First-principles data

[r2SCAN+U+rVV10] (NH4)2VOF4·H2O (P21/c): electrons per atom (filled shells, N 2p) = 4.2, band centre from the valence band top (filled shells, N 2p) = -8.33 eV, electrons per atom (filled shells, H 1s) = 0.4, band centre from the valence band top (filled shells, H 1s) = -8.48 eV, electrons per atom (filled shells, V 3d) = 2.9, band centre from the valence band top (filled shells, V 3d) = -3.29 eV
[r²SCAN] Ca₂Cu₅Zn₄ (Fmmm): electrons per atom (filled shells, Cu 3d) = 9.8, band centre from the Fermi level (filled shells, Cu 3d) = -3.10 eV, electrons per atom (filled shells, Zn 3d) = 10, band centre from the Fermi level (filled shells, Zn 3d) = -7.48 eV
[r2SCAN+rVV10] Rb₂PbSbH (P2₁/m): electrons per atom (filled shells, Rb 4p) = 6.0, band centre from the valence band top (filled shells, Rb 4p) = -11.91 eV, electrons per atom (filled shells, Pb 6s) = 1.8, band centre from the valence band top (filled shells, Pb 6s) = -8.15 eV, electrons per atom (filled shells, Pb 6p) = 2.3, electrons per atom (filled shells, Sb 5s) = 1.7
[r²SCAN] Nb₂CoZn₃ (P6₃/mmc): electrons per atom (filled shells, Nb 4d) = 4.7, band centre from the Fermi level (filled shells, Nb 4d) = -1.60 eV, electrons per atom (filled shells, Co 3d) = 7.8, band centre from the Fermi level (filled shells, Co 3d) = -2.23 eV, electrons per atom (filled shells, Zn 3d) = 9.9, band centre from the Fermi level (filled shells, Zn 3d) = -7.32 eV
[r²SCAN] KMo₃Se₃ (P6₃/m): electrons per atom (filled shells, K 3p) = 6.0, band centre from the Fermi level (filled shells, K 3p) = -15.26 eV, electrons per atom (filled shells, Mo 4d) = 5.1, band centre from the Fermi level (filled shells, Mo 4d) = -3.31 eV, electrons per atom (filled shells, Se 4p) = 4.6, band centre from the Fermi level (filled shells, Se 4p) = -4.07 eV
[r2SCAN+rVV10] C14H13N3OS (P-1): electrons per atom (filled shells, C 2p) = 2.7, band centre from the valence band top (filled shells, C 2p) = -5.17 eV, electrons per atom (filled shells, H 1s) = 0.7, band centre from the valence band top (filled shells, H 1s) = -6.19 eV, electrons per atom (filled shells, O 2p) = 4.6, band centre from the valence band top (filled shells, O 2p) = -3.69 eV
[r²SCAN] SrPt₄ZnSb (R3̄): electrons per atom (filled shells, Sb 5p) = 3.3, band centre from the Fermi level (filled shells, Sb 5p) = -4.36 eV
[r2SCAN+rVV10] NaSrI₂Br (P2₁/m): electrons per atom (filled shells, I 5p) = 5.7, band centre from the valence band top (filled shells, I 5p) = -1.04 eV, electrons per atom (filled shells, Br 4p) = 5.8, band centre from the valence band top (filled shells, Br 4p) = -1.92 eV